thermal ALD of RhAl on Al/Rh-terminated RhAl(110) from Rh(Me-amd)(CO)2, then Al(CH3CH(CH2)CH3)3, doses: 10 Pa for 2 s then 100 Pa for 10 s, with 5 s purges, Me-amd: N,N'-dimethylacetamidinate
functional: a mean-field microkinetic model on r2SCAN+rVV10//rev-vdW-DF2 (worse than guessing on published processes)
remark: this model missed its lab check; growth from the precursor alone may be false; the precursor already loosens a ligand as it lands; the model has no sink for the precursor's carbon, so any that stays limits growth; unlimited, CVD-like growth from an endless supply of gas, off the film's composition, with solid C favoured
net Al atom uptake per ALD cycle at 100 °C: 0.00 atoms/nm²
net Rh atom uptake per ALD cycle at 100 °C: 0.84 atoms/nm²
net Al atom uptake per ALD cycle at 200 °C: 0.00 atoms/nm²
net Rh atom uptake per ALD cycle at 200 °C: 360 atoms/nm²
net Al atom uptake per ALD cycle at 300 °C: 9.2 atoms/nm²
net Rh atom uptake per ALD cycle at 300 °C: 38000 atoms/nm²

YPdZn (space group P-62m), r2SCAN structure
functional: r2SCAN + Boltzmann transport with a constant mean free path
remark: this method missed its lab check; a component's sign depends on the scattering that is assumed; so anisotropic that a polycrystal's value can lie far from the mean
normal Hall coefficient at 295 K (low field along a, negative for n-type conduction): -2.00 ×10⁻¹⁰ m³/C
RH (ordinary, B → 0, B ∥ c, T = 295 K, negative if electron-like): 0.269 ×10⁻¹⁰ m³/C
ordinary ⟨RH⟩ (295 K, B → 0, orientation average): -1.25 ×10⁻¹⁰ m³/C

amorphous SiO2 with 4.1×10¹⁴ OH/cm², reaction O-H* + AlMe2(OiPr) → O-AlMe(OiPr)* + CH4 (AlMe2(OiPr) = isopropoxodimethylaluminium) at a full inhibitor layer of bis(dimethylamino)dimethylsilane (bound by SiMe2(NMe2)2 + H* → SiC4H12N* + C2H7N; 2.1 per nm²), less one molecule per cell,, 1.45 nm² cell, gas at 10 Pa
functional: transition-state theory on HSE06-D3(BJ)//r2SCAN+rVV10
remark: not checked against measurements; one patch of a glass that a learned potential made; the reference layer relaxed to a lower form; the slab has a lower form; with estimated vibrations
log10 of the rate constant from the adsorbed state in s⁻¹ at 250 °C: 0.7

PtBr2(CO) → PtBr(CO) + Br (gas phase)
functional: PBE0-D3(BJ)//ωB97X-D3(BJ)
remark: not checked against measurements; includes a large, rough spin-orbit shift
bond cleavage energy at 0 K: 2.21 eV

reaction Al(CH3)(Cp)* → Al(CH3)* + (Cp)* on Al/Ir-terminated IrAl(110)
functional: harmonic transition-state theory on rev-vdW-DF2
remark: this method missed its lab check on barriers
log10(k1/s⁻¹), forward step, T = 200 °C: 8.9
log10(k1/s⁻¹), forward step, T = 300 °C: 9.7
log10(k1/s⁻¹), forward step, T = 400 °C: 10.3
log₁₀(k_−1/s⁻¹), reverse step, per site with θ = 1 for each reacting adsorbate, T = 300 °C: 9.4

α-aluminum oxide, pair made of Si on the Al site and C on the O site (SiAl–CO), charge -3, C1 symmetry, local vibrational mode: the highest of 2, shared by the defect's C and Si
functional: HSE06 at r2SCAN's lattice
remark: its lab check passed, but had no case like this
harmonic frequency ω: 1127 cm⁻¹

bare (110) face of molybdenum, reaction Hf(NMe2)4 → C8H23HfN4* + H* (by C-H scission; Hf(NMe2)4 = tetrakis(dimethylamido)hafnium) at a full inhibitor layer of acetylacetone (enol) (bound by Hacac → C5H7O2* + ½ H2; 3.3 per nm²), 1.54 nm² cell
functional: rev-vdW-DF2//r2SCAN+rVV10
remark: not checked against measurements; a product has no bond to the surface, and might desorb
ΔE_rxn (separated reactants → adsorbed products): 0.50 eV

gaseous Co(CO)2(NO)(N2), name: dicarbonyl(dinitrogen)(nitrosyl)cobalt
functional: ωB97M-V//ωB97X-D3(BJ)
remark: spin-contaminated
contribution of cobalt 3d atomic orbitals to the molecular orbital holding the excess electron in the dissociated anion: 88 %
contribution of cobalt 4s atomic orbitals to the molecular orbital holding the excess electron in the dissociated anion: 11 %
RMS orbital radius r_rms of the additional electron in the fragmented negative ion: 1.0 Å

gas-phase reaction FeCpEt(CO)2 → FeCpEt(CO) + CO
functional: a collision-limit estimate on ωB97M-V//PBE0-D3(BJ)
remark: not checked against measurements; a ground state's spin is unsure
upper-bound log10 k(p→∞) at 200 °C, with k in s⁻¹: 5.5
upper-bound log10 k(p→∞) at 300 °C, with k in s⁻¹: 7.6
upper-bound log10 k(p→∞) at 400 °C, with k in s⁻¹: 9.1

a free-standing (100) film of 6 cation layers cut from antipolar orthorhombic (Pbca) ZrO2, indexed on a 10.1 × 5.3 × 5.1 Å cell, with 1 NH3 taken up on each face per 27 Å² cell
functional: PBEsol on r2SCAN+rVV10 geometries
remark: not checked against measurements; sensitive to the arrangement of H
absolute vacuum-level difference between the two surfaces: 0.01 eV

Si(111), with one H on each top Si atom, ordered monolayer of the alkene C14H28 (Si-H* + R-CH=CH2 → Si-CH2CH2R*, R = dodecyl)
functional: r2SCAN+rVV10 on rev-vdW-DF2 geometries
remark: not checked against measurements; a small difference, which magnifies errors
ΔE_rxn per additional molecule for a coverage change from 3.13 to 3.91 nm⁻² (exothermic if negative): -2.9 eV
ΔE_rxn per additional molecule for a coverage change from 3.91 to 5.21 nm⁻² (exothermic if negative): -0.1 eV

polar orthorhombic (Pca21) ZrO2 with Y on 6.25% of the cation sites and compensating vacancies on 1.56% of the O sites, (001) film at 0% biaxial strain, one quasi-random Zr30Y2O63 cell
functional: r2SCAN+rVV10
ECN(Y): 6.4
average bond length of Y: 2.261 Å
ECN(Zr): 6.6
average bond length of Zr: 2.144 Å
ECN(O): 3.4
average bond length of O: 2.148 Å

second intermediate in the aqueous cleavage of the Si-O bond of Si(OH)3-OGe(OH)3 (a cluster model of SiGe's oxide) by water, 3 further explicit waters, in pure water, associative path; at this point: adduct
functional: ωB97M-V/SMD//B3LYP-D4
Wiberg bond index (WBI) for the Si-O bond to the departing group: 0.50
IAO atomic charge at the Si centre: 1.87 e
intrinsic atomic orbital (IAO) charge of the departing oxygen: -0.96 e

phosphosilicate glass (P/Si molar ratio 0.125, simulated as Si32P4O74), reaction Si-O + H2 → Si-H + H-O of one molecule with one Si-O bond, at one 1.62 Å bond picked as typical, with the attacked Si bonded to 4 O, and the leaving O to 2 Si at an angle of 148° to the bond
functional: rev-vdW-DF2 on r2SCAN+rVV10 geometries
remark: not checked against measurements; the glass is a bond-switching model
energy of the unreacted molecule adjacent to the bond vs. the isolated molecule and guest-free glass: 0.12 eV

bare (110) face of tungsten, reaction Hf(MeCp)2Me2 → C14H19Hf* + H* (by C-H scission; Hf(MeCp)2Me2 = dimethylbis(methylcyclopentadienyl)hafnium) at a full inhibitor layer of aniline (bound by aniline → C6H6N* + ½ H2; 2.0 per nm²), 1.48 nm² cell
functional: r2SCAN+rVV10
remark: an unconfirmed saddle
reacting C–H bond distance at the saddle point: 1.42 Å
reacting H–W bond distance at the saddle point: 1.85 Å
reacting C–W bond distance at the saddle point: 2.39 Å

gas-phase dissociative ionization e⁻ + Hthd → (CH3)3CC(O)CHC(OH)C(CH2)(CH3)2⁺ (rearranged) + H + 2 e⁻, parent molecule: 2,2,6,6-tetramethyl-3,5-heptanedione (enol)
functional: ωB97M-V//ωB97X-D3(BJ)
Eth (thermochemical, 0 K): 9.47 eV

reaction CoF(CO)3(g) + e⁻ → CoF(CO)2⁺(g) + CO(g) + 2e⁻
functional: PBE0-D3(BJ)//ωB97X-D3(BJ)
remark: not checked against measurements; a ground state's spin is unsure
Eth (thermochemical, 0 K): 9.46 eV

Ru(tmm)(CO)3 adsorbed on Ru(10-15), tmm: trimethylenemethane
functional: rev-vdW-DF2
remark: this method missed its lab check
binding energy to the surface (negative if bound): -4.77 eV
reaction energy to form it from solid ruthenium and gaseous CH4, H2O and H2: 5.50 eV

gas-phase dissociative electron attachment e⁻ + Rh(NH2)(chd) → Rh(chd) + NH2⁻, chd: 1,3-cyclohexadiene
functional: r2SCAN-D4//ωB97X-D3(BJ)
remark: not checked against measurements
Eth (thermochemical, 0 K): 3.12 eV

180° domain wall on (010) in ferroelectric orthorhombic Pca2_1 Hf0.5Zr0.5O2 with Y substituted for Hf at the wall, with the tetragonal pattern reversed and the polar layers in register, which is locally Pbca, cations ordered in planes that alternate along c, at +1% biaxial strain across the polar axis, charge -1, defect at (0, 0, 0) of the non-polar parent's cell, one defect per 53 Å² of wall
functional: LDA on r2SCAN+rVV10 geometries
remark: not checked against measurements; uncorrected for its images' field, which can attract the wall
E_bind (defect–wall, positive when attractive): 0.041 eV
absolute domain-to-domain energy difference of the defect: 0.000 eV

sub-stoichiometric tetragonal HfO2 (P42/nmc) with 1.56% uncompensated vacancies on O sites, clamped to the polar phase's (001) plane at -2% biaxial strain, in its own lowest orientation, Hf32O63 cell
functional: r2SCAN
remark: not checked against measurements
ε∞ (mean): 4.89

gaseous Al(SH)⁺, doublet, cation of: (sulfanyl)aluminium
functional: ωB97X-D3(BJ)
energy of zero-point vibrations: 0.237 eV

Sn on Zn's site near the interface of amorphous Al2O3 on amorphous InGaZn4O7, 0.3 Å into the amorphous InGaZn4O7 from interface 1
functional: HISS
remark: one site in one model; shallow levels aren't counted
stable charge state at the VBM of amorphous InGaZn4O7: 2 e
stable charge state at the CBM of amorphous InGaZn4O7: 0.00 e

one Mn atom on substrate-free graphene with a hexagonal six-atom vacancy whose 6 undercoordinated edge atoms are exchanged for O, where it lands, in a periodic sheet of 66 atoms
functional: r2SCAN+rVV10
Φ (atom side): 4.02 eV